Simulation summary

detailed balance with unit sticking on r²SCAN+rVV10//rev-vdW-DF2 gives NHNH adsorbed on the Rh (211) facet (remark: the same calculation in rev-vdW-DF2 missed its lab check on binding energies; the slab's lower magnetic state isn't used) a log10 of the desorption rate constant in s⁻¹ (200 °C) of -13.5, a log10 of the desorption rate constant in s⁻¹ (300 °C) of -8.0 and a log10 of the desorption rate constant in s⁻¹ (400 °C) of -4.3.
r²SCAN+rVV10 predicts that the etch step *GeF + *O + HF(g) + H2O(g) → *GeF-F + *O-H + H2O(g) (HF splitting its H-F bond over GeF and O, with H2O as the proton's relay) on fluorine-terminated (110) face of rutile GeO<sub>2</sub> with 5.6 bridging and 5.6 singly coordinated F per nm² (1.07 nm² cell) (remark: not checked against measurements; sensitive to the slab's thickness) has a co-adsorption energy of both molecules before reaction (negative if bound) of -0.95 eV.
HSE06 ΔSCF on r²SCAN geometries predicts that an In atom (with a share of the trapped electrons; neighbours O at 2.19, 2.20, 2.30, 2.32 and 2.32 Å; nearest metal In at 3.04 Å; 2.42 Å from the defect) at interstitial H (charge -1; as a hydroxyl; nearest metals In at 2.3 Å, Zn at 2.3 Å, In at 2.4 Å, In at 2.5 Å and In at 2.9 Å) in amorphous indium-zinc oxide (2:1 In:Zn) (remark: not checked against measurements; a learned potential made the glass; it may ionize in a larger cell; metals trap two of the electrons, and in HSE06 such forms are almost never as stable as charge +1; includes a lasting rearrangement of the glass; without the cell's charged background, about 0.2 eV higher per unit of positive charge) has a core-level In 3d binding-energy shift (relative to its element's mean in the defect-free film) of -0.40 eV.
r²SCAN-D4//ωB97X-D3(BJ) gives CdH(g) + e⁻ → Cd(g) + H⁻(g) (remark: not checked against measurements) a thermochemical threshold energy at 0 K of 0.24 eV.
PBEsol (partly with r²SCAN force constants) + T-matrix and Boltzmann transport predicts that a N substitutional on O (NO) in monoclinic HfO<sub>2</sub> (threefold O site, charge -1, no free-carrier scattering, 1e20 defects/cm³, averaged over directions) (remark: the same calculation in r2SCAN missed its lab check on dopants that give free carriers; the defect's scattering is probably a little low; the host's anharmonic force constants fit less well than usual) has a lattice thermal conductivity at 200 K of 21.0 W/(m K), a lattice thermal conductivity at 400 K of 9.32 W/(m K) and a lattice thermal conductivity at 600 K of 6.22 W/(m K).
r²SCAN+rVV10 gives wurtzite AlN with Li on 12.5% of the cation sites and Si on 25% of the cation sites (stress-free, one quasi-random Al30Si12Li6N48 cell) an effective coordination number of Al of 3.8, a mean bond length of Al of 1.872 Å, an effective coordination number of Li of 3.9, a mean bond length of Li of 1.982 Å, an effective coordination number of Si of 3.8 and a mean bond length of Si of 1.765 Å.
r²SCAN + Boltzmann transport with a constant relaxation time gives L12 TiIr3 [Pm-3m] (r2SCAN structure) (remark: this method missed its lab check on Hall coefficients for a constant mean free path) an ordinary weak-field Hall coefficient at 295 K (negative if electron-like) of 2.00 ×10⁻¹⁰ m³/C.
ωB97X-D3(BJ) gives gaseous IrCl2Br2 (name: dibromodichloroiridium) (remark: a ground state's spin is unsure) a zero-point energy of 0.109 eV, a lowest harmonic wavenumber of 50 cm-1 and a highest harmonic wavenumber of 403 cm-1.
r²SCAN+rVV10 predicts that single Hf atom on freestanding pristine monolayer GaSe (remark: not checked against measurements; the highest hop lies on one face, not in the crossing; assumes that the spin changes freely; a lower state that displaces an atom of the sheet isn't counted) has a barrier to pass through the sheet from its deepest site of 2.68 eV.
r2SCAN gives the (32-53) twin boundary of HCP Zr (remark: a lower structure may exist; may depend on the cell's size) a shortest Zr-Zr distance of 2.80 Å.
PBE0-D3(BJ) gives the gas-phase reaction Hf(N(CH3)2)4 → HfH(N(CH3)2)3 + CH3NCH2 (remark: the same calculation in ωB97M-V missed its lab check on main-group barriers; the saddle lies below the separated products) an activation enthalpy at 298 K (one step) of 180.2 kJ/mol and an activation entropy at 298 K and 1 bar (one step) of -21 J/(mol K).
r2SCAN gives a Ga atom (bonded to 4 O; 3.90 Å from the defect) at interstitial H (charge +1; as a hydroxyl; nearest metals Ga at 2.5 Å, In at 2.7 Å, In at 3.0 Å, In at 3.3 Å and Zn at 3.5 Å) in amorphous In-Ga-Zn-O (In:Ga:Zn = 2:1:1) (remark: not checked against measurements; a learned potential made the glass; without the cell's charged background, about 0.2 eV higher per unit of positive charge; with the core hole its sign may differ) an initial-state Ga 1s binding-energy shift (relative to its element's mean in the defect-free film) of -0.18 eV and an initial-state Ga 1s binding-energy shift (relative to the same atom without the defect) of 0.12 eV.
ωB97M-V//ωB97X-D3(BJ) predicts that gaseous Sn(acac) (name: (acetylacetonato)tin) (remark: not checked against measurements) has a vertical ionization energy of 5.79 eV, an adiabatic ionization energy of 5.60 eV and a vertical electron affinity of 0.01 eV.
r²SCAN-D4/SMD//B3LYP-D4 gives the aqueous cleavage of the Si-N bond of Si(NH2)(OH)2-NHSiH3 (a cluster model of silicon nitride) by water (3 further explicit waters, in pure water, associative path) (remark: this method missed its lab check; ωB97M-V's Si-N barriers are far below those from measured etch rates) a Gibbs energy barrier at 25 °C (largest rise from the reactants or any minimum reached first) of 33.8 kJ/mol and a log10 of the Eyring rate per bond in s⁻¹ (25 °C, in pure water) of 6.9.
optB88-vdW//rev-vdW-DF2 gives the reaction Ir(Me-amd)(CO)2(g) + 1/2 [AlI3]2(g) → IrAl(s) + CH3NC(CH3)NCH2(g) + 2 CO(g) + 1/2 H2(g) + 3/2 I2(g) (Me-amd: N,N'-dimethylacetamidinate) (remark: this method missed its lab check, putting depositions too far uphill) an electronic reaction energy of 4.06 eV, a reaction free energy with each gas at 1 bar (200 °C) of 1.53 eV, a reaction free energy with each gas at 1 bar (300 °C) of 1.08 eV and a reaction free energy with each gas at 1 bar (400 °C) of 0.63 eV.
rev-vdW-DF2 predicts that an adsorbed Co3 cluster on the basal plane of monolayer 1T-HfS<sub>2</sub> (lowest form found, unreacted with the surface) (remark: the same calculation in r2SCAN+rVV10 missed its lab check; rests on an intact structure that is metastable against reacting with the surface) has a binding energy per atom against isolated adatoms (positive if bound) of 0.01 eV, an energy to detach one atom as an isolated adatom of 0.34 eV, an energy per atom relative to the bulk metal of 1.17 eV and a binding energy per atom against free atoms (positive if bound) of 4.00 eV.
scalar-relativistic r²SCAN gives the Fe–Kr pair (neutral atoms, isolated) (lowest electronic state found) a highest occupied orbital energy (1.2 Å apart) of -3.94 eV, a highest occupied orbital energy (1.3 Å apart) of -4.00 eV, a highest occupied orbital energy (1.4 Å apart) of -3.68 eV, a highest occupied orbital energy (1.5 Å apart) of -3.43 eV, a highest occupied orbital energy (1.6 Å apart) of -3.24 eV and a highest occupied orbital energy (1.8 Å apart) of -3.56 eV.
ωB97M-V/SMD//B3LYP-D4 with no outer waters gives the aqueous conversion of [CrF(H2O)5]⁺ (octahedral, quintet) to [CrF(H2O)4]⁺ (square pyramidal, quintet) (balanced by liquid water) (remark: not checked against measurements) a standard Gibbs energy change at 25 °C of -3.2 kJ/mol.
rev-vdW-DF2//r²SCAN+rVV10 predicts that the etch step (*Si)3SiH + CF2(g) → (*Si)2SiH-CF2-*Si (CF2 inserting into the Si-Si back bond) on Si(111), with one H on each top Si atom (1.15 nm² cell) (remark: r2SCAN+rVV10 missed its lab check on barriers) has an activation barrier (from the adsorbed state) of 0.43 eV, a transition-state energy (relative to the separated reactants) of 0.32 eV, a reverse barrier of 1.44 eV and an overall barrier (largest rise from any state to a later one) of 0.43 eV.
r²SCAN+rVV10 predicts that the 6-cation-layer unsupported (001) slab of anatase TiO<sub>2</sub> (space group I41/amd) (2×2 cell, with 3 × (O replaced by 2 F) on each face per 57 Å² cell) (remark: not checked against measurements) has a surface stress along the cell's 7.55 Å edge (positive if tensile) of 0.95 N/m, a surface stress perpendicular to the cell's 7.55 Å edge (positive if tensile) of -1.11 N/m and a magnitude of the shear surface stress along the cell's 7.55 Å edge of 0.00 N/m.
LAK on r²SCAN geometries predicts that SiGe (F-43m) with P replacing 1.56% of the Si atoms (3.7×10²⁰ cm⁻³) (ordered alloy, periodic array of neutral dopants, at the undoped r2SCAN lattice, no spin-orbit coupling) (remark: not checked against measurements) has a shift of the valence band edge on doping (aligned at the host's cores) of -0.027 eV, a spectral weight kept by the valence band edge of 99 %, a share of the valence band edge on P of 0.6 %, a shift of the conduction band edge on doping (aligned at the host's cores) of -0.041 eV, a spectral weight kept by the conduction band edge of 96 % and a share of the conduction band edge on P of 3.5 %.
r2SCAN predicts that an O atom (of a hydroxyl; neighbours Ga at 1.87 Å (which has 4 O), In at 2.27 Å (5 O); H at 0.993 Å; 0.99 Å from the defect) at an O vacancy holding two H (charge +2; as one H on metal and a hydroxyl; the missing O was bonded to 3 In and 1 Ga; nearest metals In at 2.1 Å, In at 2.2 Å, Ga at 2.3 Å, In at 2.4 Å and Ga at 3.4 Å) in non-crystalline InGaZnO<sub>4</sub> (remark: such values missed their lab check; a learned potential made the glass) has a quadrupole coupling C_Q of ¹⁷O of 5.60 MHz and a field-gradient asymmetry η of 0.77.
HSE06 on r²SCAN+rVV10 geometries gives polar orthorhombic (Pca21) Hf0.5Zr0.5O2 with Sc on 6.25% of the cation sites and compensating vacancies on 1.56% of the O sites ((001) film at -1% biaxial strain, one quasi-random Hf15Zr15Sc2O63 cell, uniform polarization reversal with the polar and spacer layers swapping roles) a calculated band gap (at the transition state) of 5.43 eV.
HSE06 on r²SCAN geometries gives a Ga atom (neighbours O at 1.87, 1.91 and 1.96 Å; nearest metal Ga at 2.89 Å; 1.64 Å from the defect) with the most spin in its sphere at an O vacancy holding one H (charge 0; as H on metal; the missing O was bonded to 3 In and 1 Ga; nearest metals Ga at 1.6 Å, In at 2.3 Å, In at 2.5 Å, In at 3.6 Å and Ga at 3.8 Å) in amorphous In-Ga-Zn oxide (In:Ga:Zn = 3:1:1) (remark: not checked against measurements; a learned potential made the glass; it may ionize in a larger cell; this method's Ga and In couplings were 30 to 70% too small in two measured radicals; the isotropic part lacks core polarization; this form is never the stable one in HSE06) an isotropic ⁶⁹Ga hyperfine coupling of 3646 MHz, a principal ⁶⁹Ga hyperfine value (smallest in size) of 3589 MHz, a principal ⁶⁹Ga hyperfine value (middle in size) of 3590 MHz and a principal ⁶⁹Ga hyperfine value (largest in size) of 3760 MHz.